Calculated properties

ordered In0.75Ga0.25Te0.5Se0.5, isolated sheet
functional: SevenNet-l3i5+D3(BJ) (machine-learned potential)
mixing enthalpy ΔH_mix with respect to In3GaSe4 and In3GaTe4 in the same 2D structure: 4.367 meV per atom

In3GaTe3Se, sheet
functional: PBEsol
mixing enthalpy ΔH_mix with respect to In3GaSe4 and In3GaTe4 in the same 2D structure: 20.42 meV per atom